Computed values

| crystal | space group | method | result | measured |
|---|---|---|---|---|
| Fe4Te3Se | Cmm2 | r²SCAN+rVV10 | electron effective mass m_e* along the a direction 1.7 m_0; m_e* along b 2.8 m_0; m_e*[001] 3.9 m_0 | - |
| PbS (lead(II) sulfide) | P6_3/m, #176 | r²SCAN+rVV10 | in-plane (ab) electron effective mass 0.31 m_0; m_e*[001] 3.7 m_0 | PbS (Fm-3m): electron mass 0.1 m_e; PbS (halite, Fm-3m): electron mass 0.16 m_e (density-of-states) |